DFT results

CdCN$_{3}$H$_{6}$I$_{3}$ (space group Cc); HSE; computed band-gap energy 3.81 eV
intermetallic EuCd$_{11}$ (space group I4$_{1}$/amd); r²SCAN; computed band-gap energy 0.00 eV
Sr4Tc3O10 (space group I4/mmm); HSE; computed band-gap energy 2.83 eV
thallium tin vanadium bromide TlSn$_{2}$VBr$_{8}$ (space group P$\bar{1}$); HSE; computed band-gap energy 2.03 eV
cobalt hafnium sulfide CoHf$_{4}$S$_{8}$ (space group C2/m); r²SCAN; computed band-gap energy 0.00 eV
lithium vanadium fluoride LiVF$_{6}$ (space group C2/m); r²SCAN; computed band-gap energy 3.43 eV
O$_{6}$SeSr$_{3}$ (space group R$\bar{3}$); HSE; computed band-gap energy 4.76 eV
Gd$_{2}$GeI$_{2}$ (space group P$\bar{3}$m1); HSE; computed band-gap energy 0.50 eV
intermetallic Ni$_{5}$Cu$_{2}$Zn$_{2}$ (space group P$\bar{1}$); r²SCAN; computed band-gap energy 0.00 eV
lithium cerium tin bromide LiCeSn$_{2}$Br$_{8}$ (space group P2/m); HSE; computed band-gap energy 3.39 eV
Rb2MnFeH6 (space group P-3m1); HSE; computed band-gap energy 2.97 eV
C$_{10}$H$_{14}$S$_{2}$ (space group C2/c); HSE; computed band-gap energy 4.18 eV